Simulation summary

At the r2SCAN level, Y3Fe2B2N3 in I4/mmm shows a bulk elastic modulus of 167 GPa. At the r2SCAN+rVV10 shifted to the HSE06 gap level, Na4YNp3Se8 in R-3m shows a static index of refraction (electronic only) of 2.49, an electronic dielectric constant of 6.19, an index of refraction n for 589 nm light of 3.01, an optical anisotropy Δn in the long-wavelength limit of 0.342, a refractive-index anisotropy at 589 nm of 0.848 and a photon energy hν at the 1 per micron onset of direct absorption of 1.91 eV. At the r2SCAN level, Ba4Sr2Y3Sb3O18 in P1 shows a theoretical smallest direct gap of 4.73 eV and a theoretical energy gap including spin-orbit interaction of 4.74 eV. At the r2SCAN level, Ca2Au15Bi2 in R-3m shows a real part of the dielectric constant at a wavelength of 633 nm of -11 and an imaginary part of the dielectric constant at a wavelength of 633 nm of 15. According to r2SCAN+rVV10, Mg4CdSe5 in P3m1 has a number of electrons in occupied 4d states per Cd atom of 10, a VBM-referenced center of mass of the occupied Cd 4d partial DOS of -7.68 eV, a number of electrons in occupied 4p states per Se atom of 5.4 and a VBM-referenced center of mass of the occupied Se 4p partial DOS of -1.93 eV. According to r2SCAN+U, Sr2Cu(BO3)2 in C2/m has a mean-field critical temperature of 130 K, a paramagnetic Curie temperature θp of -130 K, a bandwidth of spin-wave excitations of 67 meV and a maximum magnon velocity of 51 km s⁻¹. At the r2SCAN level, Tl2AgTeO6 in R3 shows an E_form of -0.78 eV per atom. According to r2SCAN+rVV10, Cd4MnTe4Se in I-4 has a modulus of the Mn atomic spin moment with SO coupling of 4.36 μ_B. At the r2SCAN level, CaNiAsH2 in P63/mmc shows a CIELAB lightness of 69, an a* coordinate in CIELAB color space of -2, a CIE 1976 b* coordinate of -6 and a C* value in CIELAB color space of 7. At the r2SCAN level, Y2MgZn3 in P-3m1 shows a CIELAB lightness of 78, an a* coordinate in CIELAB color space of 1, a CIE 1976 b* coordinate of -1 and a C* value in CIELAB color space of 1. At the r2SCAN+rVV10 level, C14H15NOS in Pc shows a NN H–O separation of 1.00 Å, a NN H–N separation of 1.02 Å, a NN C–H separation of 1.08 Å, a NN C–O separation of 1.35 Å, a minimum C–C interatomic distance of 1.39 Å and a NN C–S separation of 1.77 Å. At the r2SCAN level, Na5GaO4 in Pbca shows a theoretical smallest direct gap of 2.99 eV. At the r2SCAN level, YCu6Si2 in P4/mmm shows an unscreened free-carrier plasma energy ħω_p of 5.72 eV, a smallest principal Drude plasma energy ħω_p of 5.57 eV, a lowest plasmon frequency of 15.34 eV, a −ε1/ε2 at 633 nm of 0.72, a percentage of solar radiation absorbed by an opaque slab of 35 % and a visible light transmission (VLT) through a 10 nm film of 38 %. At the r2SCAN+rVV10 level, SnBS3 in P21/c shows a C11 of 37.2 GPa, a C12 of 9.1 GPa, a C13 of 21.0 GPa, a C22 of 83.2 GPa, a C23 of 1.0 GPa and a C33 of 42.9 GPa. According to r2SCAN, Tm3Co2Ge4 in C2/m has a number of electrons in occupied 4p states per Ge atom of 3.0 and an EF-referenced center of mass of the occupied Ge 4p partial DOS of -3.23 eV. At the r2SCAN + spin-orbit coupling level, CsTaCl2F4 in P42/mcm shows a spin splitting ΔEVB of 0.00 meV, a linear spin-splitting coefficient for holes of 0.00 eV Å, a conduction-band spin splitting Δc of 0.00 meV and a spin-splitting coefficient αCB of 0.00 eV Å. At the r2SCAN level, Nb2Ru3In2 in R-3m shows a Nb 4d PDOS at EF (states/eV/Nb atom) of 0.32, a Ru 4d PDOS at EF (states/eV/Ru atom) of 0.40, an In 5s PDOS at EF (states/eV/In atom) of 0.036 and an In 5p PDOS at EF (states/eV/In atom) of 0.24. According to r2SCAN+rVV10, CsNaThTe3 in P21/m has a Cs-site Vzz of -3.05 ×10²¹ V/m², a ηQ(Cs) of 0.18, a size of the Cs NMR quadrupolar coupling CQ of 0.253 MHz, a max. NQR freq. (Cs) of 0.054 MHz, a Na-site Vzz of 0.22 ×10²¹ V/m² and a ηQ(Na) of 0.21. At the r2SCAN level, HfCo5B2 in Immm shows a theoretical energy gap including spin-orbit interaction of 0.00 eV. At the r2SCAN level, Li4AlAsO6 in C2 shows an electron DOS effective mass of 0.77 mₑ, an effective conduction band density of states (300 K) of 1.7e+19 cm^-3, a spacing of the two lowest CBs of 3.54 eV, a hole effective mass mp* of 1.9 mₑ, a hole density-of-states effective mass of 2.3 mₑ and an effective valence band density of states (300 K) of 8.7e+19 cm^-3. At the r2SCAN+rVV10 level, WTe3 in P21/c shows a C44 of 32.4 GPa, a C55 of 25.1 GPa, a C66 of 14.3 GPa, a C15 of -10.2 GPa, a C25 of -13.3 GPa and a C35 of -24.4 GPa. At the r2SCAN+U level, Ca2FeNb2O8 in C2/c shows a NN Nb–O separation of 1.86 Å, a NN Fe–O separation of 2.04 Å and a NN Ca–O separation of 2.22 Å. At the HSE06 level, Cu3CdCl8 in C2/m shows a theoretical smallest direct gap of 2.55 eV. At the r2SCAN level, Ba3In2Sn7 in R-3m shows a density of states at the Fermi level of 0.41 per eV per atom.